First-principles data

compound & symmetry & functional & remark & enthalpy of mixing ΔH$_{mix}$ from the P$\bar{4}$m2 end members La$_{2}$CdZnSb$_{2}$O$_{2}$ and La$_{2}$CdZnP$_{2}$O$_{2}$ [meV atom⁻¹] \\
\hline
orthorhombic La$_{4}$Cd$_{2}$Zn$_{2}$SbP$_{3}$O$_{4}$ & Fmm2, orthorhombic & PBEsol & - & 13.38 \\
orthorhombic La$_{2}$CdZnSbPO$_{2}$ & I2$_{1}$2$_{1}$2$_{1}$, orthorhombic & r2SCAN & doubtful: it includes the strain energy of another functional's geometry & 19.07 \\